Computed values

## TaNbRu5Ir [Pmm2, #25]
AM05 results
energy of formation: -0.2 eV per atom

## SrZn2CO [P3m1, #156]
GGA-PBEsol results
energy of formation: -0.5 eV per atom

## Al2B3N3P2 [Cm, #8]
PET-OMat-S (machine-learned potential) results
energy of formation: -0.6 eV per atom

## Ta2Si4C3Ge3 [P3m1]
optB88-vdW results
remark: doubtful: it includes the strain energy of another functional's geometry
energy of formation: 0.2 eV per atom

## CrVO3 [R3c, #161]
LAK results
remark: doubtful: it includes the strain energy of another functional's geometry
energy of formation: -2.6 eV per atom

## Sc4Te [P-42_1c, #114]
PET-OMat-S (machine-learned potential) results
energy of formation: -0.4 eV per atom

## ordered CuGa0.5Al0.5O2 [P-3m1, #164]
MS2 results
remark: doubtful: it includes the strain energy of another functional's geometry
energy of formation: -1.7 eV per atom

## tetrataenite (NiFe)
GGA-PBE results
energy of formation: -0.1 eV per atom

## ordered Sn0.5Ge0.5C7 [Imm2, #44]
PET-MAD-S 1.6 (machine-learned potential) results
energy of formation: 1.0 eV per atom

## BaNbPO2 [P4/mmm, #123]
r²SCAN results
energy of formation: -2.1 eV per atom

## BaSrHgAs2 [P3m1, #156]
PET-MAD-S 1.6 (machine-learned potential) results
energy of formation: -1.0 eV per atom

## Ga5AlN4As2 [P3m1]
DFT-LDA results
remark: doubtful: it includes the strain energy of another functional's geometry
energy of formation: -0.3 eV per atom

## Pb2Zn2SSe3 [Pm]
DFT-LDA results
remark: doubtful: it includes the strain energy of another functional's geometry
energy of formation: -0.5 eV per atom

## ordered NbW0.5Mo0.5O4 [Pmmm, #47]
GGA-PBEsol results
energy of formation: -2.3 eV per atom

## ZrO2 [Pbcn, #60]
GGA-PBEsol results
energy of formation: -3.5 eV per atom
experiment: ZrO2 (phase not stated): formation enthalpy = -1100 kJ/mol (298 K)

## ordered Hf0.5Ti0.5N [P-6m2, #187]
WC results
remark: doubtful: it includes the strain energy of another functional's geometry
energy of formation: -1.8 eV per atom

## ordered YIn0.5Ga0.5O3 [P-6m2, #187]
r²SCAN results
energy of formation: -2.9 eV per atom

## Pt3ZnO4 [Pm-3n, #223]
GGA-PBE results
energy of formation: -0.4 eV per atom

## SnWO5 [I4mm]
GGA-PBE results
remark: doubtful: it includes the strain energy of another functional's geometry
energy of formation: -1.7 eV per atom

## 6H-SiC [P6_3mc, #186], input structure: variant 2 in space group P63mc
TPSS results
remark: doubtful: it includes the strain energy of another functional's geometry
energy of formation: -0.4 eV per atom
experiment: formation enthalpy = -65.2 kJ/mol (6H, 298 K)

## Pt2Zn3 [P63/mmc]
DFT-LDA results
remark: doubtful: it includes the strain energy of another functional's geometry
energy of formation: -0.1 eV per atom

## ordered NbS0.25Se1.75 [P3m1, #156]
r²SCAN results
remark: doubtful: it includes the strain energy of another functional's geometry
energy of formation: -1.0 eV per atom

## ordered Hg0.5Zn0.5Te [P6_3mc, #186]
MACE-MPA-0 (machine-learned potential) results
energy of formation: -0.3 eV per atom

## ZnAuScO4 [R3m, #160]
GGA-PBE results
remark: doubtful: it includes the strain energy of another functional's geometry
energy of formation: -1.5 eV per atom

## theta-TaN [P-6m2]
optB88-vdW results
remark: doubtful: it includes the strain energy of another functional's geometry
energy of formation: -1.3 eV per atom
experiment: TaN (phase not stated): formation enthalpy = -243.3 kJ/mol (298 K)

## ordered SrHf0.5Zr0.5O3 [P4/mmm, #123]
GGA-PBEsol results
energy of formation: -3.4 eV per atom

## BiSbSe3 [R3m, #160]
DFT-LDA results
energy of formation: -0.3 eV per atom

## ZnSiP2 [P3m1, #156]
PET-OMAD-S (machine-learned potential) results
energy of formation: -0.2 eV per atom
experiment: ZnSiP2 (I-42d): formation enthalpy = -123.9 kJ/mol

## ordered Cd0.75Zn0.25Se [R-3m, #166]
GGA-PBEsol results
energy of formation: -0.4 eV per atom

## Pb2TiTaO6 [I4/m, #87]
MACE-MPA-0 (machine-learned potential) results
energy of formation: -2.4 eV per atom

## ordered ZnS0.5Se0.25Te0.25 [P1, #1], ordered, space group P1, 58% unlike pairs
PET-OMat-S (machine-learned potential) results
energy of formation: -0.7 eV per atom

## CrRuCl3Br3 [R3, #146]
DFT-LDA results
remark: doubtful: it includes the strain energy of another functional's geometry
energy of formation: -0.9 eV per atom